Computed values

Compound  Symmetry  Case  Functional  Mean atomic volume [Å³/atom]
hexagonal ordered In0.25Ga0.75N  P6_3mc  -  r2SCAN  12.3
monoclinic GeSi2N4  Pm  -1.5% biaxial strain in the (001) plane  PBEsol  10.9
monoclinic ordered NiSn0.75Si0.25  Pm  -  MACE-MPA-0 (machine-learned potential)  15.7
trigonal In6GaAlN8  P3m1  -1.5% biaxial strain in the (0001) plane  LDA  13.6